{"formula": "a 3-layer stack of WSe2 in AbA BcB AbA stacking", "case": "sites lettered from the bottom, anions in capitals, in an applied vertical field D/ε0, positive upward, atoms held fixed, steps are vacuum above minus below, without the applied field's own drop", "xc": "r²SCAN+rVV10", "remark": "not checked against measurements", "electrostatic potential step at 2 V/nm [mV]": 3335.4}
{"formula": "MoOF adsorbed on Mo(110) with an C precoverage of 8.9 nm⁻²", "case": "1.12 nm² cell", "xc": "optB88-vdW//rev-vdW-DF2", "remark": "the same calculation in rev-vdW-DF2 missed its lab check on clean surfaces; the surface itself rearranges; the layer rearranges into a higher form than its reference, and a lower one may exist; an adsorbed state may be short-lived; the layer has a lower arrangement that the search missed; may include a further rebuilding of the surface", "adsorption energy (negative if bound) [eV]": -6.32, "change in adsorption energy from the clean surface (positive if weaker) [eV]": -0.78}
{"formula": "N vacancy in a stack of monoclinic HfO2(010) between TiN(001) electrodes with 3.7 more O per nm²", "case": "in the electrode's outer plane at interface 1, at a site bonded to 5 Ti, 9.4×10¹³ per cm²", "xc": "hybrid DFT (HSE06)", "remark": "one site in one model; not checked against measurements", "formation energy at the electrode's Fermi level (against N2 molecules) [eV]": 2.37}
{"formula": "amorphous gallium zinc oxide with an atomic Ga:Zn ratio of 1:2", "case": "Zn atom (neighbours O at 1.87, 1.91 and 1.92 Å; nearest metal Ga at 2.84 Å; 2.53 Å from the defect) at an O vacancy holding one H (charge 0; as H on metal; the missing O was bonded to 2 Ga and 1 Zn; nearest metals Zn at 1.9 Å, Ga at 2.0 Å, Ga at 2.0 Å, Zn at 2.5 Å and Ga at 3.3 Å)", "xc": "HSE06 on r²SCAN geometries", "remark": "not checked against measurements; a learned potential made the glass; it may ionize in a larger cell; the isotropic part lacks core polarization; this form is never the stable one in HSE06", "isotropic ⁶⁷Zn hyperfine coupling [MHz]": 54.2, "principal ⁶⁷Zn hyperfine value (smallest in size) [MHz]": 46.8, "principal ⁶⁷Zn hyperfine value (middle in size) [MHz]": 47.7, "principal ⁶⁷Zn hyperfine value (largest in size) [MHz]": 68.0}
{"formula": "wurtzite AlN", "sg": "P63mc", "case": "interstitial N, charge 0, spin 1/2, about Cs symmetry, nucleus: N with 1 N at 1.36 Å and 3 Al at 1.84 to 2.23 Å, part of the defect, 1.36 Å from the atom with the most spin", "xc": "r²SCAN on HSE06 geometries", "quadrupole coupling eQVzz/h of ¹⁴N [MHz]": -4.20, "net spin on the atom (in its Voronoi cell) [electrons]": 0.215}
{"formula": "Pca2_1 ZrO2:Sn with 3.12% Sn on the cation sublattice and 1.56% uncompensated O vacancies on the O sublattice", "case": "stress-free, one quasi-random Zr31SnO63 cell", "xc": "r²SCAN+rVV10", "volume per cation site [Å³]": 33.97, "mean polar displacement of the anions from their fluorite sites [Å]": 0.281}
{"formula": "clean W(110) surface", "case": "H2O adsorbed on a full inhibitor layer of aniline (bound by aniline → C6H6N* + ½ H2; 2.0 per nm²), 1.48 nm² cell", "xc": "r²SCAN+rVV10", "remark": "includes a rearrangement of the surface", "shortest distance from the molecule's O to the surface's W [Å]": 2.38, "shortest distance from the molecule's H to the surface's N [Å]": 1.99, "elongation of the molecule's most stretched O-H bond on adsorption [%]": 3, "net Bader charge of the adsorbed molecule [e]": -0.02}
{"formula": "H-terminated Si(001)-(2×1)", "case": "reaction SiHCl3(g) + H* → SiHCl2* + HCl(g) (exchange with a surface group; the two bonds swap partners) at a surface Ge atom next to Si, 2.36 nm² cell", "xc": "r²SCAN+rVV10", "length of the new Si-Ge bond in the product [Å]": 2.37}
{"formula": "La interstitial defect in hydrogenated a-C with 36 at.% H", "case": "charge +1, Fermi level at mid-gap, mean over cells' lowest sites", "xc": "HSE06 on r²SCAN geometries", "remark": "not checked against measurements; the glass is a bond-switching model; the glass settled further in some cells", "solution energy (against a free La atom) [eV]": -3.09}
{"formula": "the gas-phase dissociative electron attachment e⁻ + SiH2(NSi2H6) → SiH(NSi2H6)⁻ + H", "xc": "r²SCAN-D4//ωB97X-D3(BJ)", "remark": "not checked against measurements", "thermochemical threshold energy at 0 K [eV]": 1.50}
{"formula": "the gas-phase reaction SeH(SMe) → SeH + SMe", "xc": "ωB97M(2)//PBE0-D3(BJ)", "remark": "not checked against measurements", "bond dissociation enthalpy at 298 K [kJ/mol]": 232.7}
{"formula": "wurtzite ZnO", "sg": "P63mc", "case": "interstitial N, charge +2, spin 1/2, about Cs symmetry, nucleus: Zn with 3 O at 1.92 to 1.93 Å, 2.92 Å from the atom with the most spin, mean of 2 alike", "xc": "DD-PBE0 on HSE06 geometries", "remark": "this charge is never the stable one; the isotropic part lacks core polarization", "isotropic ⁶⁷Zn hyperfine coupling a [MHz]": 4.13, "axial ⁶⁷Zn hyperfine coupling b (A∥ = a + 2b) [MHz]": 0.58}
{"formula": "polar orthorhombic (Pca21) HfO2 with La on 12.5% of the cation sites and W on 6.25% of the cation sites", "case": "stress-free, one quasi-random Hf26La4W2O64 cell, single domain, axis 1 the long one and 3 along the polarization as counted from fluorite", "xc": "hybrid DFT (HSE06)", "remark": "not checked against measurements", "piezoelectric constant e33 [C/m²]": -2.03, "piezoelectric constant e31 [C/m²]": -3.17, "piezoelectric constant e32 [C/m²]": -1.30, "piezoelectric constant e15 [C/m²]": -0.46, "piezoelectric constant e24 [C/m²]": 0.08}
{"formula": "subsurface interstitial O under the Pd(100) surface", "case": "1.6 O atoms/nm², most stable site up to 2.15 Å deep", "xc": "rev-vdW-DF2", "vibrational frequency of O in the fixed host (lowest of three modes) [cm⁻¹]": 343, "vibrational frequency of O in the fixed host (middle of three modes) [cm⁻¹]": 392, "vibrational frequency of O in the fixed host (highest of three modes) [cm⁻¹]": 561}
{"formula": "Os lattice-matched in-plane to an Pt(110) substrate", "xc": "r²SCAN+rVV10", "remark": "this method missed its lab check on wetting; the program warned about an electronic state; the slab's magnetism may be an artefact", "energy per atom to add monolayer 2 from the unstrained bulk metal [eV]": 0.09, "energy per atom to add monolayer 3 from the unstrained bulk metal [eV]": 0.24}
{"formula": "alpha-quartz SiO2", "sg": "P3_221, #154", "case": "H–O complex (H(i)–O(i)), charge 0, spin 1/2, about C1 symmetry, nucleus: O with 2 Si at 1.60 to 1.61 Å, 2.32 Å from the atom with the most spin", "xc": "r²SCAN on HSE06 geometries", "quadrupole coupling eQVzz/h of ¹⁷O [MHz]": -5.31, "net spin on the atom (in its Voronoi cell) [electrons]": 0.073}